Simulation summary

Σ11 (441)/(-2-25)[1-10] asymmetric tilt grain boundary in CsCl-type IrAl | DFT (PBEsol) (remark: not checked against measurements) | work of separation: 3.49 J/m^2
bcc-W(110)/H/bcc-W(110) with an interfacial H areal density of 12.3 nm⁻², written bottom/top, parallel close-packed rows | DFT (r2SCAN) (remark: this method missed its lab check; an idealized interface; a lower structure may exist) | work of separation at the weakest cut: 4.80 J/m^2
the (401) twin boundary in β-Ga2O3 | DFT (r2SCAN) (remark: not checked against measurements) | work of separation: 1.61 J/m^2
the Σ59 (553)[1-10] symmetric tilt grain boundary in fcc Rh | RPBE (remark: not checked against measurements) | work of separation: 2.86 J/m^2
Fe (bcc) Sigma 11 CSL grain boundary (symmetric tilt, plane (332), rotation axis [1$\bar{1}$0]) | DFT (PBEsol) (remark: not checked against measurements; the boundary has opposed moments; the cleaved cell has opposed moments) | work of separation: 4.91 J/m^2
bcc-Mo(110)/O/bcc-Mo(110) with an interfacial O areal density of 28.5 nm⁻², written bottom/top, parallel close-packed rows | DFT (r2SCAN) (remark: this method missed its lab check; an idealized interface; the parted faces rebuild; a lower structure may exist) | work of separation at the weakest cut: 1.15 J/m^2
(213)-twinned interface between two C11b WSi$_2$ crystals | DFT (PBEsol) (remark: not checked against measurements) | work of separation: 4.62 J/m^2
Σ75 (7-51)[11-2] symmetric tilt grain boundary in rock-salt ZrN | RPBE (remark: not checked against measurements) | work of separation: 2.42 J/m^2
Σ9 (110) twist grain boundary in fcc Al | DFT (r2SCAN) (remark: not checked against measurements; the cut leaves faces that lie above the crystal's plain ones) | work of separation: 1.65 J/m^2
the Σ3 (771)/(113)[1-10] asymmetric tilt grain boundary in fcc Cu | DFT (r2SCAN) (remark: not checked against measurements) | work of separation: 3.26 J/m^2
the Σ3 (55-1)/(117)[1-10] asymmetric tilt grain boundary in rock-salt MgO | DFT (r2SCAN) (remark: not checked against measurements) | work of separation: 1.97 J/m^2
the Σ31 (7-32)[11-2] symmetric tilt grain boundary in CsCl-type RhAl | DFT (PBEsol) (remark: not checked against measurements) | work of separation: 3.40 J/m^2
CSL Σ3 asymmetric tilt grain boundary (77$\bar{5}$)/($\bar{1}$ $\bar{1}$ 11), common axis [1$\bar{1}$0], in fcc gold | DFT (r2SCAN) (remark: not checked against measurements; the work of separation may be too high; may not be converged) | work of separation: 1.60 J/m^2
fcc iridium (111) junction containing 15.6 oxygen atoms per square nanometre at the interface, bottom to top, close-packed rows parallel, leads twinned | RPBE (remark: the same calculation in r2SCAN missed its lab check; an idealized interface; the parted faces rebuild; a lower structure may exist) | work of separation at the weakest cut: 0.98 J/m^2
(41$\bar{5}$3) twin in MoP (WC prototype) | RPBE (remark: not checked against measurements) | work of separation: 2.17 J/m^2
6.7 F atoms/nm² at the interface between CsCl-type RuSi(110) and CsCl-type RuSi(110), written bottom/top, parallel close-packed rows | RPBE (remark: the same calculation in r2SCAN missed its lab check; an idealized interface; the parted faces rebuild; a lower structure may exist) | work of separation at the weakest cut: 1.33 J/m^2
Σ3 (112)[1-10] symmetric tilt grain boundary in diamond-cubic Si | DFT (r2SCAN) (remark: not checked against measurements; a lower structure may exist) | work of separation: 2.94 J/m^2
Σ13 symmetric tilt grain boundary with boundary plane (431) and tilt axis [$\bar{1}$11] in CsCl-type NiAl | RPBE (remark: not checked against measurements) | work of separation: 2.23 J/m^2
the Σ5 (430)/(100)[001] asymmetric tilt grain boundary in fluorite CoSi2 | RPBE (remark: not checked against measurements; may include another fault beside the boundary; a lower structure may exist) | work of separation: 2.52 J/m^2
Σ59 (553)[1-10] symmetric tilt grain boundary in rock-salt HfN | RPBE (remark: not checked against measurements; a lower structure may exist; the cut leaves faces that lie above the crystal's plain ones; may depend on the cell's size) | work of separation: 2.81 J/m^2
the (311) twin boundary in C11b MoSi2 | DFT (r2SCAN) (remark: not checked against measurements) | work of separation: 2.84 J/m^2
Σ9 (111)/(-1-15)[1-10] asymmetric tilt grain boundary in bcc Nb | DFT (PBEsol) (remark: not checked against measurements; may depend on the cell's size) | work of separation: 3.95 J/m^2
Σ59 (553)[1-10] symmetric tilt grain boundary in fluorite NiSi2 | DFT (PBEsol) (remark: not checked against measurements) | work of separation: 1.65 J/m^2
Σ61 (954)[-111] symmetric tilt grain boundary in bcc Ta | DFT (r2SCAN) (remark: not checked against measurements; may depend on the cell's size) | work of separation: 4.93 J/m^2